Calculated properties

crystal	symmetry	case	functional	remark	result
monoclinic ordered Sc0.125Al0.875N	#8	Pd interstitial defect, ordered alloy	G₀W₀@r2SCAN + r2SCAN relaxation energies	a lower state may be missing; not converged with the cell's size; less sure for a partly filled d or f shell; the host's gap may be too narrow; not checked against measurements	ε(+/0) − Ev 1.87 eV
wurtzite BeO	P63mc	interstitial H, net spin 0 μB at charge +1 and 1 μB at charge 0, in a metastable form at charge +1	HISS	one charge is never the lowest (negative U); this method missed its lab check	ε(+/0) − Ev 6.52 eV; Ec − ε(+/0) 4.32 eV
ferroelectric TaLiO3	#161	Au interstitial defect	DD-RSH-CAM	a lower state may be missing; spin-orbit coupling matters here, and is left out; less sure for a partly filled d or f shell; a charge may not be stable; the guest may have taken a host atom's site; this method missed its lab check	ε(4+/3+) − Ev 2.55 eV; Ec − ε(4+/3+) 3.99 eV
tetragonal ordered Mg0.5Zn0.5Se	#115	Si interstitial defect, ordered alloy	HSE06	a lower state may be missing; a charge may not be stable; the host's gap may be too narrow; this method missed its lab check	ε(2+/+) − Ev 1.59 eV; Ec − ε(2+/+) 1.35 eV; ε(+/0) − Ev 1.60 eV; Ec − ε(+/0) 1.34 eV; ε(0/2−) − Ev 2.89 eV; Ec − ε(0/2−) 0.05 eV
beta-Ga2O3	C2/m	Pb on Ga's site, on the Ga site with 6 O neighbours at a mean 2.00 Å, net spin 1 μB at charge 0 and 0 μB at charge -1	HSE06	one charge is never the lowest (negative U)	ε(0/−) − Ev 3.33 eV; Ec − ε(0/−) 0.87 eV
F on S's site in free-standing monolayer MoS2 (2H) under 2% biaxial tension	-	-	dielectric-dependent range-separated hybrid r2SCAN	such values missed their lab check	ε(+/0) − Ev 1.11 eV; Ec − ε(+/0) 1.13 eV; position of the +1/0 defect transition level relative to E_vac -5.40 eV
ZB GaAs	-	pair made of C at the As position and an As vacancy defect, total magnetization (μB): 1 for q = -1, 0 for q = -2	HISS	one charge is never the lowest (negative U); the pair isn't bound at some charges; this method missed its lab check	ε(−/2−) − Ev 1.45 eV; Ec − ε(−/2−) 0.27 eV
excess W atom dissolved in porous OSG (SiCOH) at two methyl groups per three Si	-	averaged over the lowest-energy site in each cell	PBEsol on r2SCAN geometries	not checked against measurements; the glass is a bond-switching model	ε(2+/+) − Ev 1.17 eV
ferroelectric orthorhombic HfO2	-	pair made of La at the Hf position and Mg at the Hf position, most stable configuration of each charge state	HSE06	the pair may not be bound; not checked against measurements	ε(−/3−) − Ev 1.76 eV; pressure coefficient of ε(-1/-3) − EV 13 meV/GPa; d(EC − ET)/dp, -1/-3 level -5 meV/GPa
rhombohedral Bi2Se3	R-3m	Pd on Bi's site	G₀W₀@r2SCAN + r2SCAN+rVV10 relaxation energies	spin-orbit coupling matters here, and is left out; less sure for a partly filled d or f shell; a charge may not be stable; not converged with the cell's size; not checked against measurements	ε(+/0) − Ev 0.32 eV; ε(0/−) − Ev 0.43 eV
B3 AlP	-	Ir at the Al position	HSE06	spin-orbit coupling matters here, and is left out; less sure for a partly filled d or f shell	ε(2+/+) − Ev 0.34 eV; Ec − ε(2+/+) 1.95 eV; ε(+/0) − Ev 0.98 eV; Ec − ε(+/0) 1.30 eV; ε(0/−) − Ev 1.57 eV; Ec − ε(0/−) 0.71 eV
orthorhombic Sb2Se3	Pnma	As on Sb's site, on the 4c site with 5 Se neighbours at a mean 2.84 Å	DD-RSH-CAM	a charge may not be stable	ε(2+/0) − Ev 0.10 eV; Ec − ε(2+/0) 1.27 eV